- Si-doped polar orthorhombic ZrO2 (Pca2₁) with Si on 6.25% of cation sites, Zr30Si2O64 SQS supercell, one configuration, matched to the polar phase's (001) plane at 0% biaxial strain, own lowest-energy orientation: LDA (remark: not checked against measurements) E − E(monoclinic film) 13.0 meV per formula unit
- antipolar orthorhombic (Pbca) Hf0.5Zr0.5O2 with Si on 6.25% of the cation sites, clamped to the polar phase's (001) plane at 0% biaxial strain, in its own lowest orientation, one quasi-random Hf15Zr15Si2O64 cell: LDA (remark: not checked against measurements; the monoclinic phase is strongly distorted) E − E(monoclinic film) 39.3 meV per formula unit
- polar orthorhombic (Pca21) HfO2 with Al on 6.25% of the cation sites and compensating vacancies on 1.56% of the O sites, clamped to the polar phase's (001) plane at +3% biaxial strain, in its own lowest orientation, one quasi-random Hf30Al2O63 cell: LDA (remark: not checked against measurements) E − E(monoclinic film) 86.6 meV per formula unit